compound  case  functional  remark  result
SiO2(101) surface (α-cristobalite) bearing 4.9 OH/nm² as single silanols  reaction O-SiMe3* + NH2 → O-SiMe2(CH2)* + NH3 (hydrogen abstraction by a radical; following O-H* + SiMe3(NMe2) → O-SiMe3* + HNMe2; the grafted Si is bonded to one O of the surface), 1.63 nm² cell  rev-vdW-DF2//r2SCAN+rVV10  not checked against measurements; depends on whether the radical takes a hydrogen bond  activation barrier (from the adsorbed state) 0.49 eV; transition-state energy (relative to the separated reactants) 0.03 eV; reverse barrier (from the adsorbed products) 0.58 eV
bare W(110) surface  reaction CHO2* → H* + CO2 at a full inhibitor layer of HCOOH (bound by HCOOH → CHO2* + ½ H2; 7.4 per nm²), 1.48 nm² cell  RPBE//r2SCAN+rVV10  r2SCAN+rVV10 missed its lab check on layers' densities and losses; a higher saddle may lie on the way  activation barrier 1.48 eV
AlN(10-10) fully covered by NH2 on the top Al sites and H on the top N sites, one per site  reaction N-H* + N-AlEt2* → (N)2AlEt* + C2H6 (later ligand exchange; following N-H* + AlEt3 → N-AlEt2* + C2H6; the grafted Al is bonded to one N and one NH2 of the surface), 0.93 nm² cell  r2SCAN+rVV10  this method missed its lab check on barriers; a higher saddle may lie on the way; a lower path may exist  activation barrier 1.35 eV; reverse barrier (from the adsorbed products) 0.85 eV
clean ZnO(10-10) surface (wurtzite, B4)  reaction MoO2Cl* → MoO2* + Cl* (further dissociation; following MoO2Cl2 → MoO2Cl* + Cl*; the grafted Mo is bonded to two O of the surface), 1.34 nm² cell  rev-vdW-DF2//r2SCAN+rVV10  not checked against measurements  activation barrier 0.44 eV; reverse barrier 0.20 eV
Si0.5Ge0.5(100)(2×1) with one Cl per dimer atom  etch step (*Si)SiCl3 + *Ge-Cl → *Si-*Ge + SiCl4(g), where the two that stay were already bonded before the step (SiCl4 leaving, with a neighbour's Cl; once the site has reacted with 2 HCl), 1.22 nm² cell  r2SCAN+rVV10  this method missed its lab check on barriers; includes the strain of a crowded layer; one random arrangement of the alloy  activation barrier 1.28 eV; reverse barrier (from the adsorbed products) 0.98 eV
amorphous HfO2 with 6.7 OH/nm²  reaction AlMe3 → AlMe2* + Me* (AlMe3 = trimethylaluminium), 1.19 nm² cell  HSE06-D3(BJ)//r2SCAN+rVV10  r2SCAN+rVV10 missed its lab check on barriers; one patch of a glass that a learned potential made  activation barrier (from the adsorbed state) 0.70 eV; transition-state energy (relative to the separated reactants) -1.14 eV
Si(100)-(2×1), with one H on each dimer atom  etch step (*Si)2Si(OH)2 + H2O(g) + H2O(g) → (*Si)Si(OH)3 + *SiH + H2O(g) (H2O breaking the Si-Si back bond, with a second H2O as the proton's relay; once the site has reacted with 1 H2O), 1.18 nm² cell  HSE06-D3(BJ)//r2SCAN+rVV10 with a ωB97M-V cluster correction  r2SCAN+rVV10 missed its lab check on barriers  activation barrier (from the adsorbed state) 1.45 eV; transition-state energy (relative to the separated reactants) 0.47 eV; reverse barrier (from the adsorbed products) 1.68 eV
bare Mo(110) surface  reaction Mo(PhEt)2 → Mo(PhEt)* + PhEt* (Mo(PhEt)2 = bis(ethylbenzene)molybdenum) at a full inhibitor layer of aniline (bound by aniline → C6H6N* + ½ H2; 2.6 per nm²), 1.54 nm² cell  optB88-vdW//r2SCAN+rVV10  not checked against measurements; from a constrained structure, not a true saddle; its electronic state is in doubt; the inhibitors move aside, over an unknown barrier  activation barrier (from the adsorbed state) 6.21 eV
H-terminated 4H-SiC(0001) with bilayer steps  reaction SiHCl(g) + H* → SiH2Cl* (insertion in a surface bond) at a surface C atom at a step's edge, 2.62 nm² cell  RPBE//r2SCAN+rVV10  not checked against measurements  activation barrier (from the adsorbed state) 1.67 eV; transition-state energy (relative to the separated reactants) 1.50 eV; reverse barrier 2.51 eV
fluorinated β-Ga2O3(010), with 11.6 F per nm²  ligand transfer F* + AlCl(CH3)2 → CH3* + AlFCl(CH3), which hands CH3 to a top Ga atom (originally bonded to 3 F and 2 O; already with 1 CH3 in place of as many F), 1.37 nm² cell  RPBE//r2SCAN+rVV10  r2SCAN+rVV10 missed its lab check on barriers; a higher saddle may lie on the way; a lower path may exist; the barrier may be largely the molecule's release from another site; the surface is metastable, as it has a lower form  activation barrier (from the adsorbed state) 1.39 eV; transition-state energy (relative to the separated reactants) 1.15 eV; reverse barrier (from the adsorbed products) 0.61 eV
otherwise H-terminated Si0.75Ge0.25(001)-(2×1), coherently strained to Si (−1.0% strain)  reaction SiH2Cl2(g) → SiH2Cl* + Cl* (dissociative adsorption) at the two atoms of one dimer (bare Si and bare Si), 2.36 nm² cell  HSE06-D3(BJ)//r2SCAN+rVV10  r2SCAN+rVV10 missed its lab check on barriers; one random arrangement of the alloy  activation barrier (from the adsorbed state) 0.02 eV; transition-state energy (relative to the separated reactants) -0.50 eV; reverse barrier 2.06 eV; overall barrier (largest rise from any state to a later one) 0.02 eV
fluorinated α-Al2O3(0001), with 5.1 terminal F and 5.1 bridging F per nm²  etch step *AlF2 + HF(g) → *AlF2-F + H (on 1 O) (HF splitting its H-F bond), 1.37 nm² cell  HSE06-D3(BJ)//r2SCAN+rVV10  not checked against measurements; a higher saddle may lie on the way  activation barrier (from the adsorbed state) 0.68 eV; transition-state energy (relative to the separated reactants) -0.06 eV